Calculated properties

Q: What does RPBE//r2SCAN+rVV10 give for a neutral Te atom on Si's site in clean Si(001)-(2×1) with its surface layer replaced by Ge (surface cell area 2.36 nm²) (remark: r2SCAN+rVV10 missed its lab check; may include the trapping of the dopant's carrier)?
A: The E_seg(9→2), negative = favourable is -1.82 eV, the energy of the atom in the third layer between the dimer rows relative to the ninth layer is -0.73 eV, the ΔE_seg (L9 → L4, trough site between dimer rows), <0 favourable is -0.56 eV and the segregation energy to the 6th atomic layer from the 9th (negative = energetically favored) is -0.19 eV.